DFT results

Ag2IrO4 (space group C2/m); r2SCAN; bulk modulus: 116 GPa
Ba2Cu7(AsO4)6 (space group P-1); r2SCAN; bulk modulus: 81 GPa
C2Li2O4 (space group P2_1/c); r2SCAN; bulk modulus: 29 GPa
Ag4Al3Zn2 (space group C2/m); r2SCAN; bulk modulus: 98 GPa
SiAsSe (space group Pnna); r2SCAN+rVV10; bulk modulus: 30 GPa
SZr3 (space group I-4); r2SCAN; bulk modulus: 121 GPa
SrCa3Mg8 (space group R3m); r2SCAN; bulk modulus: 30 GPa
elpasolite Cl6Cs2HoNa; r2SCAN+rVV10; bulk modulus: 25 GPa
CuZnPtO4 (space group Imma); r2SCAN; bulk modulus: 170 GPa
AgS4ScSn (space group Imma); r2SCAN; bulk modulus: 71 GPa
Hf2N3Sr (space group Immm); r2SCAN; bulk modulus: 163 GPa
Sc4GaTe3 (space group P2/c); r2SCAN; bulk modulus: 64 GPa